ruthenium monosilicide (RuSi) (#59) was studied in MACE-MPA-0 (machine-learned potential) (remark: doubtful: it relaxed to a cell whose proportions differ from the given one's by over 8%), where its formation energy per atom equals -0.46 eV/atom. As measured, RuSi (phase not stated) has a formation enthalpy of -84.5 kJ/mol, or -0.438 eV/atom (298 K).

Within DFT (r2SCAN), Ag<sub>4</sub>CuIn<sub>3</sub> (#156) is found to have a formation energy per atom of 0.06 eV/atom.

Within DFT (r2SCAN), Ag<sub>2</sub>Ge<sub>3</sub> (#194) (remark: doubtful: it relaxed to a cell whose proportions differ from the given one's by over 8%) is found to have a formation energy per atom of 0.35 eV/atom.

KBaAs (#216) was studied in RPA@r²SCAN, where its formation energy per atom equals -0.92 eV/atom.

Within TM, RuAgCo (#156) (remark: doubtful: it includes the strain energy of another functional's geometry) is found to have a formation energy per atom of 0.32 eV/atom.

CsRbLi<sub>4</sub>As<sub>2</sub> (#25) was studied in MACE-MPA-0 (machine-learned potential), where its formation energy per atom equals -0.57 eV/atom.

Ba<sub>4</sub>AlInSn<sub>2</sub>Bi<sub>2</sub> (#6) was studied in DFT (r2SCAN) (remark: doubtful: it includes the strain energy of another functional's geometry), where its formation energy per atom equals -0.77 eV/atom.

Within SevenNet-l3i5 (machine-learned potential), Ca2CdO3 (C2/m) is found to have a formation energy per atom of -2.34 eV/atom.